amorphous In-Ga-Zn-O (In:Ga:Zn = 1:1:4), Zn atom (bonded to 4 O; 3.35 Å from the defect) at an O vacancy holding one H (charge +1; as H on metal; the missing O was bonded to 1 In, 1 Ga and 1 Zn; nearest metals In at 1.8 Å, Zn at 2.5 Å, Ga at 2.6 Å, In at 3.2 Å and Zn at 3.4 Å) by r2SCAN meta-GGA (remark: such values missed their lab check; a learned potential made the glass; the sign means little, as η is near 1) → quadrupole coupling C_Q of ⁶⁷Zn -16.5 MHz, field-gradient asymmetry η 0.93
gaseous GeH4⁺, doublet, rearranged, cation of: germane by ωB97X-D3(BJ) → shortest Ge-H distance 1.535 Å
the first intermediate in the aqueous cleavage of the Si-Si bond of Si(OH)3-SiH3 (a cluster model of silicon) by F⁻ with NH4⁺, 3 further explicit waters, etchant at 1 mol/L, its parts already together, associative path; at this point: adduct by ωB97M-V/SMD//B3LYP-D4 → Si-Si Wiberg bond order (bond to the leaving group) 0.86, intrinsic atomic orbital charge on the central Si 1.56 e, intrinsic atomic orbital charge on the leaving Si 0.25 e, Si-F Wiberg bond order (new bond) 0.43
a-InGaZnO$_{4}$ (cooling rate 3 K/ps), Ga atom (bonded to 4 O at 1.80 to 1.90 Å), undefected host, quenched structure no. 7 by HSE06 on r²SCAN geometries (remark: such values missed their lab check; a learned potential made the glass) → quadrupole coupling C_Q of ⁷¹Ga 18.9 MHz
O⁻ formation from gaseous PO$_{2}$F by electron-induced ion-pair dissociation, leaving POF⁺ by PBE0-D3(BJ)//ωB97X-D3(BJ) (remark: not checked against measurements) → thermochemical threshold energy at 0 K 15.08 eV
La$_{3}$B$_{2}$N$_{4}$ (space group Immm, orthorhombic), r2SCAN-relaxed structure, a < b < c by HSE06 + Boltzmann transport with a constant relaxation time (remark: the same calculation in r2SCAN missed its lab check on Hall coefficients for a constant mean free path; a component's sign depends on the scattering that is assumed; so anisotropic that a polycrystal's value can lie far from the mean) → ordinary weak-field Hall coefficient at 295 K (negative if electron-like) (field along a) -16.5 ×10⁻¹⁰ m³/C, ordinary weak-field Hall coefficient at 295 K (negative if electron-like) (field along b) 8.10 ×10⁻¹⁰ m³/C, ordinary weak-field Hall coefficient at 295 K (negative if electron-like) (field along c) -1.77 ×10⁻¹⁰ m³/C, ordinary weak-field Hall coefficient at 295 K (negative if electron-like) (averaged over directions) -3.41 ×10⁻¹⁰ m³/C
Sb solute at the Σ9(221)[1$\bar{1}$0] STGB in fcc Cu, area per solute atom of 0.77 nm² by DFT (PBEsol) (remark: only its sign in r2SCAN was checked against measurements) → Rice-Wang change in the work of separation per solute atom (negative if embrittling) (solute at its most stable site on either fracture surface) -1.68 eV
4H-silicon carbide, defect pair of an O interstitial defect and an O interstitial defect, energetically preferred configuration in each charge state by DD-r²SCAN (remark: not checked against measurements) → lowest principal value of the elastic dipole (positive if it expands the crystal) (charge -2, Fermi level at the valence band top) 16.1 eV, middle principal value of the elastic dipole (positive if it expands the crystal) (charge -2, Fermi level at the valence band top) 18.0 eV, highest principal value of the elastic dipole (positive if it expands the crystal) (charge -2, Fermi level at the valence band top) 42.4 eV
gas-phase dissociation GaMe2(CH2SiMe3) → GaMe(CH2SiMe3) + CH3 by B2GP-PLYP-D3(BJ)//ωB97X-D3(BJ) (remark: not checked against measurements) → bond dissociation energy at 0 K 3.19 eV
SiH2(NMe2)2 adsorbed on Si0.5Ge0.5(100)-(2×1), with one H on each dimer atom, non-dissociative adsorption, θ = 0.82 nm⁻² by ωB97M-V//r²SCAN+rVV10 (remark: not checked against measurements; one random arrangement of the alloy) → adsorption energy (negative if bound) -0.66 eV
gaseous PN, name: phosphorus mononitride by CCSD(T)//ωB97X-D3(BJ) (remark: not checked against measurements) → adiabatic ionization energy 11.85 eV, vertical electron affinity -0.04 eV, adiabatic electron affinity 0.11 eV, anion vertical detachment energy 0.11 eV
fluorinated ($\bar{1}$11) surface of monoclinic HfO$_{2}$ with 18.3 F atoms per nm², reaction Hf* + 4 F* + 2 CH3OH(g) → Hf vacancy + HfF2(OCH3)2(g) + 2 HF(g) at a top Hf atom (originally bonded to already come out onto the surface, 6.3 Å from its site, and has 6 F), 1.31 nm² supercell with the surface rebuilt by ωB97M-V//r²SCAN+rVV10 (remark: r2SCAN+rVV10 missed its lab check on which materials etch; the surface has many rebuilt forms, and lower ones may exist; the surface is metastable, as it has a lower form) → overall reaction energy per atom removed 3.70 eV
substitutional ruthenium on an tungsten site in a-W$_{39}$Si$_{23}$N$_{38}$, mean across local environments, one per site by r2SCAN meta-GGA (remark: not checked against measurements; a learned potential made the glass; sites were chosen for an easy hop of the host's atom) → barrier to hop into a neighbouring W vacancy 1.22 eV
gas-phase reaction Ti(C5Me5)(NMe2)3 → Ti(C5Me5)H(NMe2)2 + MeN=CH2 by ωB97M(2)//PBE0-D3(BJ) (remark: not checked against measurements) → reaction enthalpy at 298 K 162.5 kJ/mol
amorphous In-Ga-Zn-O (In:Ga:Zn = 1:4:1), Ga atom (neighbours O at 1.83, 1.83, 1.84 and 1.87 Å; nearest metal Ga at 3.00 Å; 4.42 Å from the defect) at an O vacancy (charge +1; the missing O was bonded to 1 In and 2 Ga; nearest metals In at 1.2 Å, Ga at 2.6 Å, Ga at 3.1 Å, Ga at 3.3 Å and Zn at 3.4 Å) by LAK on r²SCAN geometries (remark: not checked against measurements; a learned potential made the glass; the isotropic part lacks core polarization; this form is never the stable one in HSE06) → isotropic ⁶⁹Ga hyperfine coupling 26.7 MHz, principal ⁶⁹Ga hyperfine value (smallest in size) 25.3 MHz, principal ⁶⁹Ga hyperfine value (middle in size) 25.6 MHz, principal ⁶⁹Ga hyperfine value (largest in size) 29.0 MHz
trigonal Te (space group P3121), interstitial F by DD-RSH-CAM (remark: an unsure finite-size correction; a lower state may be missing; spin-orbit coupling matters here, and is left out; this method missed its lab check) → transition level above valence band (+1/-1) 0.29 eV, transition level below conduction band (+1/-1) 0.15 eV